Computed values

rev-vdW-DF2 gives the band of the O-H stretch of hydrogen-bonded OH bonded to two Hf and Mo (one mode per cell) at the reacting site after the step Mo(CO)6 → Mo(CO)5* + CO on hydroxylated (1̄11) surface of monoclinic HfO₂ with 2.3 terminal OH/nm² and 2.3 bridging OH/nm² (1.3 nm² cell) (remark: not checked against measurements; the product may have lower forms) an absolute IR intensity A per cell (E-field perpendicular to the surface) of 0.2 km/mol.
a mean-field microkinetic model on r²SCAN+rVV10//rev-vdW-DF2 (worse than guessing on published processes) gives thermal ALD of CoSi on Co/Si-terminated CoSi(100) from Co(tmeda)Cl2, then Si2Cl6, then H2 (doses: 10 Pa for 2 s then 100 Pa for 10 s then 100 Pa for 10 s, with 5 s purges, tmeda: tetramethylethylenediamine) (remark: this model missed its lab check; growth from the precursor alone may be false; the precursor already loosens a ligand as it lands; the model has no sink for the precursor's carbon, so any that stays limits growth; some by-products' volatility is assumed; the slab's lower magnetic state isn't used; self-limited growth) a net per-cycle Co growth at 300 °C of 4.3 atoms/nm² and a net per-cycle Si growth at 300 °C of 3.9 atoms/nm².
r²SCAN with semicore states gives an In atom (bonded to 5 O at 2.05 to 2.21 Å) in amorphous 1:2:1 indium-gallium-zinc oxide (defect-free, quenched sample 4) (remark: such values missed their lab check, which had only other elements; a learned potential made the glass) a ¹¹⁵In NMR quadrupolar coupling parameter C_Q of 349 MHz.
rev-vdW-DF2 predicts that the dissociation of SiH₂Cl₂* into SiH₂Cl* and Cl* on the Si-terminated C54 TiSi₂(111) surface precovered with 8.8 Br atoms/nm² (1.36 nm² cell) (remark: this method missed its lab check on clean surfaces' barriers; the surface itself rearranges; an adsorbed state may be short-lived; the layer has a lower arrangement that the search missed; counts from the reactant's rearranged layer; the top may be too high, as its layer is in a higher form than the reactant's; the search may have missed a lower arrangement of the layer; may include a further rebuilding of the surface; the layer is metastable; only an estimate, as no saddle converged) has a reverse barrier height, Eb,rev, from products at infinite separation on the surface of 2.22 eV.